{"formula": "a (101) superlattice of rutile TiO2 and SnO2", "case": "3 and 1 cation planes in turn, stress-free, space group Pc", "xc": "r²SCAN+rVV10", "remark": "not checked against measurements; the rutile cell can't hold a distortion that may lower it", "ECN of Sn": 6, "maximum displacement of tin atoms from their ideal sites [Å]": 0.00, "maximum displacement of oxygen atoms from their ideal sites [Å]": 0.12}